DFT results

ordered HfAs0.5P0.5 (R-3m) | MACE-MPA-0 (machine-learned potential) (remark: without LO-TO splitting) | highest-frequency Γ mode without LO–TO splitting: 329 cm⁻¹
intermetallic Ca2LaIr (Pnma), (1 1 0) facet, thickness t = 8.9 Å | HSE12s | electronic density of states near the Fermi level (within about 0.2 eV): 0.673 states/eV per atom
Zn4SSeTe2 (R3m), antimony on the zinc site (Sb(Zn)) (next to 3 S and 1 Te), on 1 of 16 sublattice sites | r2SCAN+D3(BJ) | cell spin magnetic moment: 1 μ_B | maximum local spin moment: 0.328 μ_B
TiCu2Al (Fm-3m) | DFT (PBEsol) | electronic density of states near the Fermi level (within about 0.4 eV): 0.471 states/eV per atom
Ta2MoGe2Si4 (C2), (0 0 1) facet, thickness t = 19.8 Å | hybrid DFT (HSE06) (remark: doubtful: it includes the strain energy of another functional's geometry) | E_surf: 2.12 J/m^2
intermetallic Ag2In, slab cut parallel to the (001) plane, ~12 Å slab cut parallel to {0001} of the hexagonal parent structure, with Ga occupying the outermost In sites | DFT (PBEsol) | electronic density of states near the Fermi level (within about 0.2 eV): 0.258 states/eV per atom
gallium aluminum selenide GaAlSe3, neutral aluminum vacancy (V(Al)) in a sheet, 60-site supercell | DFT (r2SCAN) | calculated largest E_g near the Fermi energy: 2.098 eV | calculated E_LUMO − E_HOMO: 0.000 eV
Ba2O (P4/nmm), (100) surface, 5.1 Å film | r2SCAN+SOC | vacuum work function: 2.13 eV
ordered CdSe0.5Te0.5 (P-4m2) | HSE06@PBE | calculated largest E_g near the Fermi energy: 1.135 eV | calculated E_LUMO − E_HOMO: 1.135 eV
Sn3Ge3Si8 (R3m), neutral germanium vacancy (V(Ge)) (site 1 of 3), 42-site supercell | DFT (PBEsol) | electronic density of states near the Fermi level (within about 0.4 eV): 0.171 states/eV per atom
C11b Cr2Al (I4/mmm), Ti substituting for Cr, 1 in 18 | DFT (r2SCAN) | unit-cell edge length a: 2.957 angstrom | unit cell dimension c: 8.624 angstrom | average distance from the dopant site to its 4 nearest neighbors: 2.449 angstrom | ΔV_atom/V_atom: 1.764 %
In3AlN3P (P3m1), (11-20) surface, 3.5 Å film | CHGNet 0.3.0 (machine-learned potential) | E_surf: 0.40 J/m^2
magnesium bismuth telluride MgBi2Te4 (R-3m), two-dimensional crystal, 2 ML | r2SCAN+rVV10 | cleavage energy: 0.30 J/m^2
indium gallium aluminum arsenide In2GaAlAs4 (P-4m2), neutral indium vacancy (V(In)), 32-site supercell | WC | calculated E_LUMO − E_HOMO: 0.000 eV
YScIn2N4 (I-4m2), (100) surface, 9.4 Å film | N12-SX | EA: 2.28 eV
LaAu2Ag2 (I4/mmm), (101) surface, 11.5 Å film | DFT (r2SCAN) | vacuum work function: 4.12 eV
hafnium niobium tungsten carbide HfNb2WC4 (Cm) | DFT (r2SCAN) | formation energy: -0.61 eV per atom
intermetallic FePt2Ni2 (R3m), (11-20) facet, thickness t = 8.0 Å | optB88-vdW (remark: doubtful: it includes the strain energy of another functional's geometry) | E_surf: 2.42 J/m^2
intermetallic Sr3Ca2Al5Sn (P-6m2), neutral strontium vacancy (V(Sr)) (5-fold site), 33-site supercell | DFT (r2SCAN) | electronic density of states near the Fermi level (within about 0.4 eV): 0.436 states/eV per atom
Hf2Nb2TaTi3C8 (P1) | DFT (r2SCAN) | electronic density of states near the Fermi level (within about 0.4 eV): 0.252 states/eV per atom | excess enthalpy over a mechanical mixture of C2/m HfNbTi2C4 and C2/m HfNbTa2C4: -13.32 meV atom⁻¹
calcium platinum aluminum germanide CaPt2AlGe (P4/nmm) | DFT (r2SCAN) | electronic density of states near the Fermi level (within about 0.2 eV): 0.553 states/eV per atom
intermetallic V7Ni (I4/mmm), manganese on the nickel site (Mn(Ni)), on 1 of 4 sublattice sites | DFT (PBEsol) | substitution energy: -0.37 eV
Pb4SnS4Se (Imm2) | r2SCAN+rVV10+SOC (remark: doubtful: it includes the strain energy of another functional's geometry) | formation energy: -0.57 eV per atom
γ-Y2Si2O7, antimony on the silicon site (Sb(Si)), on 1 of 8 sublattice sites | SCAN0 (remark: doubtful) | calculated largest E_g near the Fermi energy: 3.099 eV